Calculated properties

At the r²SCAN level, Ga2Ge (P2/c) shows a crystallographic density D_x of 5.70 g/cm^3, an E_compound − E_competing phases of 29 meV/atom, a cohesive energy of the solid of 3.16 eV/atom and a DOS(E_F) of 0.12 per eV per atom.
According to r²SCAN+rVV10, Ni2SiTe4 (P3m1) has a crystallographic density D_x of 6.44 g/cm^3, an E_compound − E_competing phases of 154 meV/atom, a cohesive energy of the solid of 3.61 eV/atom and a DOS(E_F) of 0.43 per eV per atom.
At the r²SCAN level, Cu2ZrO5 (P-1, triclinic) shows a crystallographic density D_x of 5.36 g/cm^3, an E_compound − E_competing phases of 124 meV/atom and a cohesive energy of the solid of 5.13 eV/atom.
According to r²SCAN+U, Ni2ScNbO6 (P2_1, monoclinic) has a crystallographic density D_x of 5.34 g/cm^3 and an E_compound − E_competing phases of 33 meV/atom.
At the r²SCAN level, Sr8V8O23 (I4/mmm, tetragonal) shows a crystallographic density D_x of 5.34 g/cm^3, an E_compound − E_competing phases of 1 meV/atom, a cohesive energy of the solid of 6.00 eV/atom and a DOS(E_F) of 0.14 per eV per atom.
At the r²SCAN+rVV10 level, Bi4O5S (P1) shows a crystallographic density D_x of 8.98 g/cm^3, an E_compound − E_competing phases of 63 meV/atom and a cohesive energy of the solid of 3.92 eV/atom.
According to r²SCAN+rVV10, NiVTeS3 (P2/m, monoclinic) has a crystallographic density D_x of 4.78 g/cm^3, an E_compound − E_competing phases of 44 meV/atom, a cohesive energy of the solid of 4.28 eV/atom and a DOS(E_F) of 0.17 per eV per atom.
At the r²SCAN+U level, MnO (P-6m2) shows a crystallographic density D_x of 3.42 g/cm^3 and an E_compound − E_competing phases of 362 meV/atom. In experiments on MnO (manganosite, Fm-3m), the density is 5.36 g/cm³ (specific gravity of mineral).
At the r²SCAN level, AlBN2 (I-42d, tetragonal) shows a crystallographic density D_x of 3.43 g/cm^3, an E_compound − E_competing phases of 275 meV/atom and a cohesive energy of the solid of 6.07 eV/atom.
According to r²SCAN, MnAuSi2 (Pmm2, orthorhombic) has a crystallographic density D_x of 8.11 g/cm^3, an E_compound − E_competing phases of 74 meV/atom, a cohesive energy of the solid of 4.12 eV/atom and a DOS(E_F) of 0.29 per eV per atom.
According to r²SCAN, CoIn (P6/mmm, hexagonal) has a crystallographic density D_x of 8.13 g/cm^3, an E_compound − E_competing phases of 25 meV/atom, a cohesive energy of the solid of 3.55 eV/atom and a DOS(E_F) of 0.53 per eV per atom.
According to SCAN, LiNbN2 (R-3m, rhombohedral) has a crystallographic density D_x of 5.13 g/cm^3.
At the r²SCAN+rVV10 level, AgGeSb2 (R-3m, rhombohedral) shows a crystallographic density D_x of 6.87 g/cm^3, an E_compound − E_competing phases of 196 meV/atom, a cohesive energy of the solid of 3.01 eV/atom and a DOS(E_F) of 0.26 per eV per atom.
According to r²SCAN+rVV10, Ti2RuO7 (P4_2/mnm, tetragonal) has a crystallographic density D_x of 4.60 g/cm^3, an E_compound − E_competing phases of 105 meV/atom and a cohesive energy of the solid of 5.95 eV/atom.
At the r²SCAN+rVV10 level, TeSeO (P2_1, monoclinic) shows a crystallographic density D_x of 5.54 g/cm^3, an E_compound − E_competing phases of 25 meV/atom and a cohesive energy of the solid of 3.23 eV/atom.
According to r²SCAN+rVV10, Cu2SnPS4F (P-1, triclinic) has a crystallographic density D_x of 3.97 g/cm^3, an E_compound − E_competing phases of 117 meV/atom and a cohesive energy of the solid of 3.79 eV/atom.
At the LAK level, NaCaP (P-62m, hexagonal) shows a crystallographic density D_x of 2.13 g/cm^3.
According to r²SCAN, V4BS8 (F-43m, cubic) has a crystallographic density D_x of 3.76 g/cm^3, an E_compound − E_competing phases of 48 meV/atom, a cohesive energy of the solid of 4.74 eV/atom and a DOS(E_F) of 0.19 per eV per atom.
According to r²SCAN, Ti5Mn4 (P-31m, trigonal) has a crystallographic density D_x of 5.64 g/cm^3, an E_compound − E_competing phases of 10 meV/atom, a cohesive energy of the solid of 4.14 eV/atom and a DOS(E_F) of 1.12 per eV per atom.
At the r²SCAN level, Sr2GaRuO6 (I4/m, tetragonal) shows a crystallographic density D_x of 6.19 g/cm^3, an E_compound − E_competing phases of -19 meV/atom and a cohesive energy of the solid of 5.27 eV/atom.
According to r²SCAN, TbTiVN4 (Pna2_1, orthorhombic) has a crystallographic density D_x of 5.68 g/cm^3 and an E_compound − E_competing phases of -2 meV/atom.
At the r²SCAN+U level, RhMo3O12 (P1, triclinic) shows a crystallographic density D_x of 4.67 g/cm^3 and an E_compound − E_competing phases of 135 meV/atom.
According to r²SCAN+rVV10, AgAu(OH)2 (Pnnm) has a crystallographic density D_x of 8.55 g/cm^3, an E_compound − E_competing phases of 102 meV/atom and a cohesive energy of the solid of 3.42 eV/atom.
According to r²SCAN, In6O8(O2) (P2_1/c, monoclinic) has a crystallographic density D_x of 6.89 g/cm^3, an E_compound − E_competing phases of 127 meV/atom and a cohesive energy of the solid of 4.29 eV/atom.
According to r²SCAN, Ba(O2)F (Cmme, orthorhombic) has a crystallographic density D_x of 4.89 g/cm^3, an E_compound − E_competing phases of 39 meV/atom and a cohesive energy of the solid of 4.47 eV/atom.
According to r²SCAN, InTaN (I4/mmm, tetragonal) has a crystallographic density D_x of 11.20 g/cm^3, an E_compound − E_competing phases of 227 meV/atom and a cohesive energy of the solid of 5.73 eV/atom.
At the r²SCAN level, Cr2CoGa (P4/mmm, tetragonal) shows a crystallographic density D_x of 7.67 g/cm^3, an E_compound − E_competing phases of 92 meV/atom, a cohesive energy of the solid of 3.64 eV/atom and a DOS(E_F) of 0.39 per eV per atom.
At the r²SCAN+rVV10 level, Ag4PtSe3 (P-3) shows a crystallographic density D_x of 9.03 g/cm^3, an E_compound − E_competing phases of 39 meV/atom, a cohesive energy of the solid of 3.54 eV/atom and a DOS(E_F) of 0.13 per eV per atom.
At the r²SCAN level, Sc5Co8Sn3 (Pm-3m, cubic) shows a crystallographic density D_x of 7.20 g/cm^3, an E_compound − E_competing phases of 53 meV/atom, a cohesive energy of the solid of 4.56 eV/atom and a DOS(E_F) of 0.32 per eV per atom.
At the r²SCAN level, MgHfZn2 (Pmm2) shows a crystallographic density D_x of 7.71 g/cm^3, an E_compound − E_competing phases of 17 meV/atom, a cohesive energy of the solid of 2.95 eV/atom and a DOS(E_F) of 0.51 per eV per atom.
At the r²SCAN level, Ti2RuO6 (P-421m) shows a crystallographic density D_x of 5.17 g/cm^3, an E_compound − E_competing phases of 18 meV/atom, a cohesive energy of the solid of 6.23 eV/atom and a DOS(E_F) of 0.12 per eV per atom.
According to r²SCAN+rVV10, BiPtAlSe4 (C2/m) has a crystallographic density D_x of 7.93 g/cm^3, an E_compound − E_competing phases of 128 meV/atom, a cohesive energy of the solid of 3.84 eV/atom and a DOS(E_F) of 0.19 per eV per atom.